Calculated properties

crystal & space group & case & functional & remark & ΔE$_f$ [eV] \\
\hline
cubic W$_2$RbO$_6$ & Fm$\bar{3}$m, no. 225 & neutral Rb vacancy defect (VRb), 36-atom supercell, referenced to the pure elements & DFT (PBEsol) & - & 2.21 \\
orthorhombic In$_4$P$_3$As & Amm2, no. 38 & neutral P-on-As antisite defect (PAs), 32-atom supercell, referenced to the pure elements & MACE-MPA-0 (machine-learned potential) & - & -0.02 \\
trigonal Cd$_4$S$_3$Se & P3m1, no. 156 & neutral Se vacancy defect (VSe), 32-atom supercell, referenced to the pure elements & r2SCAN meta-GGA & - & 2.98 \\
hexagonal Mo$_3$KSe$_3$ & P6$_3$/m, no. 176 & neutral K vacancy defect (VK), 28-atom supercell, referenced to the pure elements & DFT (PBEsol) & doubtful & 1.58 \\